Calculated properties

We ran r2SCAN meta-GGA on Ti4InSiN2 [P-6m2, hexagonal] and found that its ħω_p (intraband, unscreened) is 3.89 eV, its lowest principal unscreened plasma frequency is 2.62 eV, its lowest plasmon energy ħω_pl is 15.16 eV, its α_s (opaque sample) is 43 %, its VLT (10 nm film) is 23 % and its width of the hyperbolic frequency range is 0.00 eV.
When La2NiIn8 [P4/mmm, tetragonal] is calculated with r2SCAN meta-GGA, the ħω_p (intraband, unscreened) is 4.53 eV, the lowest principal unscreened plasma frequency is 3.32 eV, the lowest plasmon energy ħω_pl is 12.05 eV, the Q_LSP (−ε′/ε″) at 633 nm is 0.40, the α_s (opaque sample) is 32 % and the VLT (10 nm film) is 18 %.
We ran r2SCAN meta-GGA on La2NiCu [Amm2, orthorhombic] and found that its ħω_p (intraband, unscreened) is 3.82 eV, its lowest principal unscreened plasma frequency is 3.37 eV, its lowest plasmon energy ħω_pl is 11.49 eV, its Q_LSP (−ε′/ε″) at 633 nm is 0.27, its α_s (opaque sample) is 39 % and its VLT (10 nm film) is 27 %.
We ran r2SCAN meta-GGA on LaPtBN [P4/nmm, tetragonal] and found that its ħω_p (intraband, unscreened) is 4.51 eV, its lowest principal unscreened plasma frequency is 4.38 eV, its lowest plasmon energy ħω_pl is 14.00 eV, its α_s (opaque sample) is 54 %, its VLT (10 nm film) is 59 % and its width of the hyperbolic frequency range is 0.00 eV.
When Sc3RhO [Cmcm] is calculated with r2SCAN meta-GGA, the ħω_p (intraband, unscreened) is 2.43 eV, the lowest principal unscreened plasma frequency is 1.90 eV, the lowest plasmon energy ħω_pl is 8.66 eV, the Q_LSP (−ε′/ε″) at 633 nm is 0.17, the α_s (opaque sample) is 49 % and the VLT (10 nm film) is 42 %.
When HfZr4Rh [C2/m] is calculated with r2SCAN meta-GGA, the ħω_p (intraband, unscreened) is 3.08 eV, the lowest principal unscreened plasma frequency is 2.46 eV, the lowest plasmon energy ħω_pl is 16.10 eV, the Q_LSP (−ε′/ε″) at 633 nm is 0.18, the α_s (opaque sample) is 38 % and the VLT (10 nm film) is 21 %.
We ran r2SCAN meta-GGA on LaGa2Sn [P4/mmm, tetragonal] and found that its ħω_p (intraband, unscreened) is 6.65 eV, its lowest principal unscreened plasma frequency is 6.49 eV, its lowest plasmon energy ħω_pl is 13.35 eV, its Q_LSP (−ε′/ε″) at 633 nm is 0.75, its α_s (opaque sample) is 27 % and its VLT (10 nm film) is 19 %.
We ran r2SCAN+rVV10 on Sn2SbTe [I41/amd, tetragonal] and found that its ħω_p (intraband, unscreened) is 5.80 eV, its lowest principal unscreened plasma frequency is 4.65 eV, its lowest plasmon energy ħω_pl is 14.92 eV, its Q_LSP (−ε′/ε″) at 633 nm is 0.68, its α_s (opaque sample) is 26 % and its VLT (10 nm film) is 12 %.